TASK on r²SCAN geometries gives InSb (F-43m) with Si on 6.25% of the Sb sites (9.0×10²⁰ cm⁻³) (periodic array of neutral dopants, at the undoped r2SCAN+rVV10 lattice, no spin-orbit coupling) (remark: not checked against measurements) a Fermi level below the valence band edge (undoped host with as many holes in rigid bands) of 0.324 eV and a density of states at the Fermi level (undoped host with as many holes in rigid bands) of 4.6e+21 per eV per cm³.
DD-r²SCAN gives the Ir_Ga defect in β-Ga₂O₃ (Ga site with O coordination number 6 and average bond distance 2.00 Å, supercell moment 2 μB for charge +2, 1 μB for charge +1) (remark: the host also self-traps holes; such values missed their lab check) a vertical emission energy if radiative (hole capture at charge +1) of 0.81 eV and a vertical photoionization energy (hole release from charge +2) of 2.45 eV.
RPBE//rev-vdW-DF2 predicts that the reaction Hf(NH3)CpCl2* → HfCpCl2* + NH3* on Hf/N-terminated HfN(100) has an activation barrier from the adsorbed reactant of 0.10 eV.
HSE06 hybrid DFT gives free-standing 2H-MoSe₂ monolayer with Pb at the Se site (remark: not checked against measurements) a formation energy when neutral (from fcc Pb and solid Se) of 2.55 eV.